Calculated properties

According to rev-vdW-DF2, an ordered monolayer of the thiol C12H23F3S (R-SH → RS* + H*, R = 12,12,12-trifluorododecyl, H* on a surface anion) on bare GaN(10-10) (remark: not checked against measurements; a small difference, which magnifies errors) has a reaction energy ΔEr per molecule inserted into the monolayer (from 2.43 to 3.04 molecules/nm², negative if downhill) of -4.0 eV and a reaction energy ΔEr per molecule inserted into the monolayer (from 3.04 to 4.06 molecules/nm², negative if downhill) of -3.6 eV.
At the BEEF-vdW on rev-vdW-DF2 geometries level, an ordered monolayer of the phosphonic acid C18H39O3P (R-PO(OH)2 → RPO3* + H2, R = octadecyl) on adsorbate-free Al(111) surface (remark: not checked against measurements; a thicker slab binds a little more weakly; a small difference, which magnifies errors; at one density or more, the molecules pull a cation off the surface, and may etch it) shows a reaction energy ΔEr per molecule inserted into the monolayer (from 4.15 to 4.84 molecules/nm², negative if downhill) of -8.0 eV.
According to BEEF-vdW on rev-vdW-DF2 geometries, an ordered monolayer of the amine C18H39N (R-NH2 → RNH2*, R = octadecyl) on bare rutile GeO2(110) (remark: not checked against measurements; sensitive to the slab's thickness; a small difference, which magnifies errors; at one density or more, not every molecule is bonded to the surface) has a reaction energy ΔEr per molecule inserted into the monolayer (from 3.74 to 4.20 molecules/nm², negative if downhill) of -1.6 eV.
According to r2SCAN+rVV10 on rev-vdW-DF2 geometries, an ordered monolayer of the phosphonic acid C12H24F3O3P (R-PO(OH)2 → RPO3H* + H*, R = 12,12,12-trifluorododecyl, H* on a surface anion) on bare rutile SnO2(110) (remark: not checked against measurements; sensitive to the slab's thickness; a small difference, which magnifies errors; at one density or more, not every molecule is bonded to the surface; at one density or more, a proton has passed between the heads, so the equation gives their average form) has a reaction energy ΔEr per molecule inserted into the monolayer (from 3.11 to 4.66 molecules/nm², negative if downhill) of -2.1 eV.
According to rev-vdW-DF2, an ordered monolayer of the phosphonic acid C6H7O3P (R-PO(OH)2 → RPO3H* + ½ H2, R = phenyl) on adsorbate-free Rh(111) surface (remark: not checked against measurements; a small difference, which magnifies errors) has a reaction energy ΔEr per molecule inserted into the monolayer (from 3.22 to 4.02 molecules/nm², negative if downhill) of -2.3 eV and a reaction energy ΔEr per molecule inserted into the monolayer (from 4.02 to 4.60 molecules/nm², negative if downhill) of -1.0 eV.
At the r2SCAN+rVV10 on rev-vdW-DF2 geometries level, an ordered monolayer of the thiol C10H5F17S (R-SH → RS* + ½ H2, R = 1H,1H,2H,2H-perfluorodecyl) on bare Ti(0001) (remark: not checked against measurements; r2SCAN+rVV10's magnetism here may be an artefact; a small difference, which magnifies errors; at one density or more, without spin, though the layer may be magnetic) shows a reaction energy ΔEr per molecule inserted into the monolayer (from 2.25 to 2.69 molecules/nm², negative if downhill) of -3.8 eV and a reaction energy ΔEr per molecule inserted into the monolayer (from 2.69 to 3.37 molecules/nm², negative if downhill) of -2.7 eV.
At the BEEF-vdW on rev-vdW-DF2 geometries level, an ordered monolayer of the carboxylic acid C7HF5O2 (R-COOH → RCOO* + ½ H2, R = pentafluorophenyl) on adsorbate-free Ta(110) surface (remark: not checked against measurements; a small difference, which magnifies errors; at one density or more, a carboxylate has bent over, and binds through its carbon too) shows a reaction energy ΔEr per molecule inserted into the monolayer (from 3.26 to 3.72 molecules/nm², negative if downhill) of -1.2 eV and a reaction energy ΔEr per molecule inserted into the monolayer (from 3.72 to 4.35 molecules/nm², negative if downhill) of -1.4 eV.
At the r2SCAN+rVV10 on rev-vdW-DF2 geometries level, an ordered monolayer of the thiol C6HF5S (R-SH → RS* + ½ H2, R = pentafluorophenyl) on adsorbate-free Mo(110) surface (remark: not checked against measurements; a small difference, which magnifies errors; at one density or more, a packing with broken molecules is lower, so the layer may not last) shows a reaction energy ΔEr per molecule inserted into the monolayer (from 2.86 to 3.58 molecules/nm², negative if downhill) of -3.4 eV.
According to BEEF-vdW on rev-vdW-DF2 geometries, an ordered monolayer of the carboxylic acid C7HF5O2 (R-COOH → RCOO* + ½ H2, R = pentafluorophenyl) on adsorbate-free W(110) surface (remark: not checked against measurements; a small difference, which magnifies errors; at one density or more, a carboxylate has bent over, and binds through its carbon too) has a reaction energy ΔEr per molecule inserted into the monolayer (from 2.83 to 3.54 molecules/nm², negative if downhill) of -3.1 eV and a reaction energy ΔEr per molecule inserted into the monolayer (from 3.54 to 4.04 molecules/nm², negative if downhill) of -2.8 eV.
According to optB88-vdW on rev-vdW-DF2 geometries, an ordered monolayer of the sulfonic acid C6H6O3S (R-SO3H → RSO3* + ½ H2, R = phenyl) on adsorbate-free Cu(100) surface (remark: not checked against measurements; a small difference, which magnifies errors) has a reaction energy ΔEr per molecule inserted into the monolayer (from 3.94 to 4.51 molecules/nm², negative if downhill) of -1.9 eV and a reaction energy ΔEr per molecule inserted into the monolayer (from 4.51 to 5.26 molecules/nm², negative if downhill) of -0.1 eV.